First-principles data

According to r²SCAN, PrNiIn4 in Cmcm has a density of 8.07 g cm⁻³, a signed distance to the hull of all other phases (positive above) of -3 meV per atom and a density of states at the Fermi level of 0.37 per eV per atom.

According to Boltzmann equation in r2SCAN+rVV10, with Ca's mass set to 173, Ca1 Na1 S3 Tm1 in Imm2 (temperature: 300, mass of: Ca, mass: 173.0) has a relative coherence contribution to the lattice thermal conductivity at 300 K (BTE, r2SCAN, one element's mass changed) of 1.60 %, a four-phonon contribution to the total scattering rate of heat-carrying phonons at 300 K with one element's mass modified (BTE, r2SCAN) of 8.3 %, a mean free path above which phonons carry half of the heat at 300 K (Boltzmann transport equation, r²SCAN, altered mass for one element) of 58.1 nm, a lattice thermal conductivity along the a axis at 300 K from the Boltzmann transport equation in r2SCAN with the atomic mass of one element changed of 7.02 W/(m·K), a κL along b at 300 K (r2SCAN, phonon BTE, modified mass for one element) of 7.56 W/(m·K) and a phonon thermal conductivity in the c direction at 300 K from the BTE with r2SCAN force constants and one element assigned a different mass of 4.33 W/(m·K).

According to HSE06 with spin-orbit coupling where it matters, Nb2OTe4Cl10 in P-1 has an average electron effective mass of 1.62 m0.

At the r2SCAN+rVV10 level, Mg1 O3 Pd1 in P2₁/c shows a volume of 10.0 Å³ per atom.